First-principles data

| Compound | Case | Functional | Remark | ε(+1/-1) above the valence band of orthorhombic-phase Hf0.5Zr0.5O2 [eV] |
|---|---|---|---|---|
| interstitial hydrogen close to the interface of o-Hf0.5Zr0.5O2(100) with amorphous SiO2 | depth of 6.4 Å in amorphous SiO2 from interface 1, 1 O neighbor(s) in charge state +1, 1 Si neighbor(s) in charge state -1 | r2SCAN meta-GGA | one site in one model; its depth differs with its charge; the same calculation in HSE06 missed its lab check | 3.45 |
| interstitial hydrogen close to the interface of o-Hf0.5Zr0.5O2(100) with amorphous Al2O3 | depth of 3.6 Å in amorphous Al2O3 from interface 1, 1 O neighbor(s) in charge state +1, 2 Al neighbor(s) in charge state -1 | HISS | one site in one model; includes a wider rearrangement of the stack; the same calculation in HSE06 missed its lab check | 4.72 |